Y3Mg3PdAu2 (P-62m, no. 189) by r2SCAN meta-GGA → bare intraband plasma frequency ħω_p 3.81 eV, smallest eigenvalue of the unscreened plasma frequency tensor 3.18 eV, lowest volume plasmon energy E_p 9.66 eV, negative of the ratio of the real to the imaginary part of the permittivity at 633 nm 0.42, total solar absorptance of an opaque surface 35 %, fraction of daylight transmitted by a 10-nm-thick film 29 %
LaMgZn (Pmma, no. 51) by r2SCAN meta-GGA → bare intraband plasma frequency ħω_p 4.10 eV, smallest eigenvalue of the unscreened plasma frequency tensor 3.19 eV, lowest volume plasmon energy E_p 11.51 eV, negative of the ratio of the real to the imaginary part of the permittivity at 633 nm 0.78, total solar absorptance of an opaque surface 33 %, fraction of daylight transmitted by a 10-nm-thick film 27 %
CrGa2 (P4/mmm) by r2SCAN meta-GGA → bare intraband plasma frequency ħω_p 3.28 eV, smallest eigenvalue of the unscreened plasma frequency tensor 2.71 eV, lowest volume plasmon energy E_p 15.01 eV, total solar absorptance of an opaque surface 53 %, fraction of daylight transmitted by a 10-nm-thick film 18 %, hyperbolic bandwidth 0.03 eV
ordered Y2ZnGa0.5Al0.5 (R-3m, no. 166) by r2SCAN meta-GGA → bare intraband plasma frequency ħω_p 3.14 eV, smallest eigenvalue of the unscreened plasma frequency tensor 3.09 eV, lowest volume plasmon energy E_p 13.26 eV, total solar absorptance of an opaque surface 45 %, fraction of daylight transmitted by a 10-nm-thick film 19 %, hyperbolic bandwidth 0.00 eV
SrNiSn2 (Pnma, no. 62) by r2SCAN meta-GGA → bare intraband plasma frequency ħω_p 3.54 eV, smallest eigenvalue of the unscreened plasma frequency tensor 2.72 eV, lowest volume plasmon energy E_p 12.34 eV, total solar absorptance of an opaque surface 44 %, fraction of daylight transmitted by a 10-nm-thick film 31 %, hyperbolic bandwidth 0.00 eV
RbYCu2Sb2 (P-3m1, no. 164) by r2SCAN+rVV10 → bare intraband plasma frequency ħω_p 2.14 eV, smallest eigenvalue of the unscreened plasma frequency tensor 0.29 eV, lowest volume plasmon energy E_p 0.73 eV, transparency bandwidth above the plasmon resonance 0.31 eV, total solar absorptance of an opaque surface 62 %, fraction of daylight transmitted by a 10-nm-thick film 35 %
NbCoB4 (P6/mmm, no. 191) by r2SCAN meta-GGA → bare intraband plasma frequency ħω_p 3.52 eV, smallest eigenvalue of the unscreened plasma frequency tensor 2.97 eV, lowest volume plasmon energy E_p 23.86 eV, total solar absorptance of an opaque surface 43 %, fraction of daylight transmitted by a 10-nm-thick film 22 %, hyperbolic bandwidth 0.00 eV
Pd4Zn2InSn (P4/mmm, no. 123) by r2SCAN meta-GGA → bare intraband plasma frequency ħω_p 7.69 eV, smallest eigenvalue of the unscreened plasma frequency tensor 7.50 eV, lowest volume plasmon energy E_p 12.18 eV, negative of the ratio of the real to the imaginary part of the permittivity at 633 nm 2.1, total solar absorptance of an opaque surface 26 %, fraction of daylight transmitted by a 10-nm-thick film 63 %
CaIrPd (Imma, no. 74) by r2SCAN meta-GGA → bare intraband plasma frequency ħω_p 4.50 eV, smallest eigenvalue of the unscreened plasma frequency tensor 3.36 eV, lowest volume plasmon energy E_p 9.43 eV, negative of the ratio of the real to the imaginary part of the permittivity at 633 nm 0.41, total solar absorptance of an opaque surface 37 %, fraction of daylight transmitted by a 10-nm-thick film 23 %
Pd12PtSn3 (P4/mmm, no. 123) by r2SCAN meta-GGA → bare intraband plasma frequency ħω_p 2.58 eV, smallest eigenvalue of the unscreened plasma frequency tensor 2.14 eV, negative of the ratio of the real to the imaginary part of the permittivity at 633 nm 0.31, total solar absorptance of an opaque surface 34 %, fraction of daylight transmitted by a 10-nm-thick film 19 %, hyperbolic bandwidth 0.00 eV
ScAuGa (P-62m) by r2SCAN meta-GGA → bare intraband plasma frequency ħω_p 3.24 eV, smallest eigenvalue of the unscreened plasma frequency tensor 0.81 eV, lowest volume plasmon energy E_p 12.85 eV, total solar absorptance of an opaque surface 42 %, fraction of daylight transmitted by a 10-nm-thick film 19 %, hyperbolic bandwidth 0.45 eV
Mg3Ag12Al (P4/mmm, no. 123) by r2SCAN meta-GGA → bare intraband plasma frequency ħω_p 7.83 eV, smallest eigenvalue of the unscreened plasma frequency tensor 7.53 eV, lowest volume plasmon energy E_p 7.31 eV, negative of the ratio of the real to the imaginary part of the permittivity at 633 nm 8.3, total solar absorptance of an opaque surface 14 %, fraction of daylight transmitted by a 10-nm-thick film 58 %
CeNi5 (P6/mmm, no. 191) by r2SCAN meta-GGA → bare intraband plasma frequency ħω_p 3.46 eV, smallest eigenvalue of the unscreened plasma frequency tensor 3.13 eV, lowest volume plasmon energy E_p 8.88 eV, negative of the ratio of the real to the imaginary part of the permittivity at 633 nm 0.27, total solar absorptance of an opaque surface 34 %, fraction of daylight transmitted by a 10-nm-thick film 18 %
YAuIn2 (Cmcm, no. 63) by r2SCAN meta-GGA → bare intraband plasma frequency ħω_p 3.84 eV, smallest eigenvalue of the unscreened plasma frequency tensor 3.42 eV, lowest volume plasmon energy E_p 12.35 eV, negative of the ratio of the real to the imaginary part of the permittivity at 633 nm 0.02, total solar absorptance of an opaque surface 42 %, fraction of daylight transmitted by a 10-nm-thick film 19 %
Ti5BBi3 (P63/mcm) by r2SCAN meta-GGA → bare intraband plasma frequency ħω_p 1.89 eV, smallest eigenvalue of the unscreened plasma frequency tensor 1.74 eV, lowest volume plasmon energy E_p 16.63 eV, total solar absorptance of an opaque surface 46 %, fraction of daylight transmitted by a 10-nm-thick film 23 %, hyperbolic bandwidth 0.00 eV
Sr2BiS4 (Pbam, no. 55) by r2SCAN+rVV10 → bare intraband plasma frequency ħω_p 1.95 eV, smallest eigenvalue of the unscreened plasma frequency tensor 1.63 eV, lowest volume plasmon energy E_p 0.61 eV, transparency bandwidth above the plasmon resonance 0.00 eV, total solar absorptance of an opaque surface 77 %, fraction of daylight transmitted by a 10-nm-thick film 87 %
RhCuZnGa (F-43m, no. 216) by r2SCAN meta-GGA → bare intraband plasma frequency ħω_p 7.72 eV, lowest volume plasmon energy E_p 14.43 eV, negative of the ratio of the real to the imaginary part of the permittivity at 633 nm 0.74, total solar absorptance of an opaque surface 30 %, fraction of daylight transmitted by a 10-nm-thick film 47 %, average interband dielectric loss factor ε″ over the 800–2500 nm band 11
Ca2Mg3Sn4 (Cmce, no. 64) by r2SCAN meta-GGA → bare intraband plasma frequency ħω_p 3.78 eV, smallest eigenvalue of the unscreened plasma frequency tensor 2.88 eV, lowest volume plasmon energy E_p 12.44 eV, negative of the ratio of the real to the imaginary part of the permittivity at 633 nm 0.10, total solar absorptance of an opaque surface 33 %, fraction of daylight transmitted by a 10-nm-thick film 31 %
Pd12InBi3 (P4/mmm, no. 123) by r2SCAN meta-GGA → bare intraband plasma frequency ħω_p 3.09 eV, smallest eigenvalue of the unscreened plasma frequency tensor 2.39 eV, negative of the ratio of the real to the imaginary part of the permittivity at 633 nm 0.18, total solar absorptance of an opaque surface 37 %, fraction of daylight transmitted by a 10-nm-thick film 14 %, hyperbolic bandwidth 0.00 eV
BaLa2Ag (P4mm, no. 99) by r2SCAN meta-GGA → bare intraband plasma frequency ħω_p 3.00 eV, smallest eigenvalue of the unscreened plasma frequency tensor 2.57 eV, lowest volume plasmon energy E_p 9.23 eV, negative of the ratio of the real to the imaginary part of the permittivity at 633 nm 0.56, total solar absorptance of an opaque surface 39 %, fraction of daylight transmitted by a 10-nm-thick film 34 %
La4BiTe3 (Cmmm, no. 65) by r2SCAN+rVV10 → bare intraband plasma frequency ħω_p 4.06 eV, lowest volume plasmon energy E_p 10.42 eV, total solar absorptance of an opaque surface 59 %, fraction of daylight transmitted by a 10-nm-thick film 61 %, hyperbolic bandwidth 0.00 eV, average interband dielectric loss factor ε″ over the 800–2500 nm band 2.1
TaNbRhIr (I-4m2, no. 119) by r2SCAN meta-GGA → bare intraband plasma frequency ħω_p 6.93 eV, smallest eigenvalue of the unscreened plasma frequency tensor 5.71 eV, lowest volume plasmon energy E_p 13.35 eV, total solar absorptance of an opaque surface 36 %, fraction of daylight transmitted by a 10-nm-thick film 13 %, hyperbolic bandwidth 0.00 eV
hexagonal Laves phase MgCo2 by r2SCAN meta-GGA → bare intraband plasma frequency ħω_p 6.02 eV, lowest volume plasmon energy E_p 13.02 eV, negative of the ratio of the real to the imaginary part of the permittivity at 633 nm 0.54, total solar absorptance of an opaque surface 29 %, fraction of daylight transmitted by a 10-nm-thick film 24 %, hyperbolic bandwidth 0.00 eV
Zr2Rh3Pt3 (Pmmm, no. 47) by r2SCAN meta-GGA → bare intraband plasma frequency ħω_p 5.00 eV, smallest eigenvalue of the unscreened plasma frequency tensor 4.69 eV, lowest volume plasmon energy E_p 12.99 eV, total solar absorptance of an opaque surface 43 %, fraction of daylight transmitted by a 10-nm-thick film 15 %, hyperbolic bandwidth 0.00 eV